Compound & Space group & System & Method & Remark & Result \\
\hline
AuCuO & Cmme & - & PBE+D3 & doubtful: it relaxed to a cell whose proportions differ from the given one's by over 8% & highest zone-centre vibration of the computed cell 631.7 cm⁻¹ \\
Pb5S2Se2Te & Amm2 & - & PET-OMAD-S (machine-learned potential) & - & highest zone-centre vibration of the computed cell 201.6 cm⁻¹; energy relative to the I4mm order with 60% unlike pairs -0.182 meV/atom \\
LaGa3 & Pm-3m & - & PBEsol & - & highest zone-centre vibration of the computed cell 179.9 cm⁻¹; Poisson's ratio (Hill average) 0.277; longitudinal speed of sound in a polycrystal 4.121 km/s; transverse speed of sound in a polycrystal 2.288 km/s; elastic Debye temperature 274.1 K \\
cubic perovskite KNiF3 & Pm-3m & ε_biax = -3% in the (001) plane & SevenNet-l3i5 (machine-learned potential) & - & highest zone-centre vibration of the computed cell 511.7 cm⁻¹; energy relative to the unstrained cell 13.10 meV/atom; mean in-plane stress, positive in tension -5.559 GPa \\
AuAlTe2 & I4/mcm & - & PET-MAD-S 1.6 (machine-learned potential) & - & highest zone-centre vibration of the computed cell 354.3 cm⁻¹ \\
KTaO3 & R3m & - & PET-OMat-S (machine-learned potential) & - & highest zone-centre vibration of the computed cell 891.5 cm⁻¹ \\
ZnCl2 & R-3m & - & r²SCAN+rVV10 & - & highest zone-centre vibration of the computed cell 266.8 cm⁻¹ \\
CdO & Fm-3m & - & PET-OMat-S (machine-learned potential) & - & highest zone-centre vibration of the computed cell 410.2 cm⁻¹ \\
FeSbO4 & Cmmm & -1.2% [010] uniaxial strain & r²SCAN & - & highest zone-centre vibration of the computed cell 755.2 cm⁻¹; largest spin moment on one atom 3.946 μB; energy relative to the unstrained cell 1.351 meV/atom; uniaxial stress, positive in tension -3.295 GPa \\
rock-salt MgO & - & - & CHGNet 0.3.0 (machine-learned potential) & - & highest zone-centre vibration of the computed cell 528.8 cm⁻¹ \\
CsGeI2Br & Fmmm & - & PET-OMat-S (machine-learned potential) & - & highest zone-centre vibration of the computed cell 135.6 cm⁻¹; energy relative to the Pmmm order 9.675 meV/atom \\
AgTaO3 & R-3c & - & PBEsol & - & highest zone-centre vibration of the computed cell 903.1 cm⁻¹ \\
InGaSeTe & Pbcm & - & PET-MAD-S 1.6 (machine-learned potential) & - & highest zone-centre vibration of the computed cell 255.9 cm⁻¹; energy relative to the Ima2 order -0.672 meV/atom \\
MnS & R-3m & lattice fixed to that of MnSe & PET-OMat-S (machine-learned potential) & - & highest zone-centre vibration of the computed cell 223.2 cm⁻¹ \\
Be3VO4 & Pm-3m & - & CHGNet 0.3.0 (machine-learned potential) & - & highest zone-centre vibration of the computed cell 822.0 cm⁻¹ \\
Al2NP & Ima2 & - & r²SCAN+D3(BJ) & - & highest zone-centre vibration of the computed cell 667.2 cm⁻¹; energy relative to the R3m order -31.86 meV/atom \\
SnO & Fm-3m & - & CHGNet 0.3.0 (machine-learned potential) & - & highest zone-centre vibration of the computed cell 295.0 cm⁻¹ \\
BaAuFeAs2 & F222 & - & PET-OMat-S (machine-learned potential) & - & highest zone-centre vibration of the computed cell 184.9 cm⁻¹ \\
LaBiAl2O6 & P42/mcm & - & SevenNet-l3i5 (machine-learned potential) & - & highest zone-centre vibration of the computed cell 727.0 cm⁻¹; energy relative to the I-42m order 3.102 meV/atom \\
SnCd2F6 & Cmmm & - & PBE & doubtful & highest zone-centre vibration of the computed cell 358.5 cm⁻¹ \\
MnTe & R-3m & - & PET-OMat-S (machine-learned potential) & - & highest zone-centre vibration of the computed cell 184.6 cm⁻¹ \\
LaIr3GeSi & P6/mmm & - & PET-OMat-S (machine-learned potential) & - & highest zone-centre vibration of the computed cell 438.3 cm⁻¹; energy relative to the P-6m2 order -14.05 meV/atom \\
Sn3GeSe4 & Imma & - & LDA & - & highest zone-centre vibration of the computed cell 149.8 cm⁻¹ \\
TiSnSi2O8 & Pmmn & - & rigid-ion Morse (force field) & - & highest zone-centre vibration of the computed cell 998.9 cm⁻¹; energy relative to the Immm order 16.12 meV/atom \\
AgGaS2 & Pmn2_1 & lattice fixed to that of InGaS2 & PBEsol & - & highest zone-centre vibration of the computed cell 415.2 cm⁻¹ \\
Fe & I4/mmm & -1.2% uniaxial strain along [001] & EAM (force field) & - & highest zone-centre vibration of the computed cell 258.2 cm⁻¹ \\
Sc2GaAl2Sb5 & Cm & Cm configuration, 50% heteroatomic pairs & PET-OMat-S+D3(BJ) (machine-learned potential) & - & highest zone-centre vibration of the computed cell 316.2 cm⁻¹; energy relative to the Imm2 order 2.302 meV/atom \\
rhombohedral Bi & - & - & PBE & - & highest zone-centre vibration of the computed cell 101.0 cm⁻¹ \\
MnFe2Al & I4/mmm & -0.75% biaxial strain in the (100) plane & SevenNet-l3i5 (machine-learned potential) & - & highest zone-centre vibration of the computed cell 414.6 cm⁻¹; energy relative to the unstrained cell 1.423 meV/atom; mean in-plane stress, positive in tension -2.692 GPa \\
BaCaHf2O6 & P4mm & P4mm configuration, 67% heteroatomic pairs & MACE-MPA-0 (machine-learned potential) & - & highest zone-centre vibration of the computed cell 793.6 cm⁻¹; energy relative to the I4mm order -3.146 meV/atom \\
Sr2ZrRuO6 & P4/mcc & - & SevenNet-0 (machine-learned potential) & - & highest zone-centre vibration of the computed cell 773.2 cm⁻¹; energy relative to the I4/m order 21.45 meV/atom \\
simple cubic Sn & - & - & PET-MAD-S 1.6 (machine-learned potential) & - & highest zone-centre vibration of the computed cell 96.36 cm⁻¹ \\